Calculated properties

LDA + Kubo-Greenwood on PBEsol geometries run on Ti in P63/mmc, randomly placed Si atoms on Ti sites, 6.2 per 100 lattice sites, atoms at rest, averaged over directions (remark: not checked against measurements) finished: residual (zero-temperature) resistivity = 112 μΩ-cm, residual electrical resistivity normalized by defect concentration = 18 μΩ cm per % of sites
r2SCAN + Kubo-Greenwood on PBEsol geometries run on hexagonal palladium silicide (Pd2Si) in P-62m, random substitution of palladium by silicon, 12.2 defects per 100 lattice sites, i.e. 18% of the Pd sublattice, static lattice, directionally averaged (remark: not checked against measurements; part may come from the host's own distortion; the lattice partly rebuilt itself on relaxing; a cell changed shape, which a film might not allow) finished: residual (zero-temperature) resistivity = 163 μΩ-cm, residual electrical resistivity normalized by defect concentration = 13 μΩ cm per % of sites
r2SCAN + Kubo-Greenwood on PBEsol geometries run on tetragonal tungsten disilicide (WSi2) in I4/mmm, random substitution of silicon by carbon, 5.8 defects per 100 lattice sites, i.e. 9% of the Si sublattice, static lattice, directionally averaged (remark: not checked against measurements; over 15% unsure, as the sampled cells differ; the extrapolation to zero broadening is over 20% unsure; the cells have too few levels near the Fermi level for a sure extrapolation; the host has few or slow carriers, so it may be off severalfold; many defects may have changed form on relaxing; some light atoms bonded to each other) finished: residual (zero-temperature) resistivity = 75.9 μΩ-cm, residual electrical resistivity normalized by defect concentration = 13 μΩ cm per % of sites
r2SCAN + Kubo-Greenwood on PBEsol geometries run on cubic tungsten (W) in Im-3m, O atoms dispersed at random in the lattice interstices, 3.0 defects per 100 lattice sites, static lattice, directionally averaged (remark: not checked against measurements; spin-orbit coupling, which is left out, would probably raise it) finished: residual (zero-temperature) resistivity = 24.1 μΩ-cm, residual electrical resistivity normalized by defect concentration = 8.0 μΩ cm per % of sites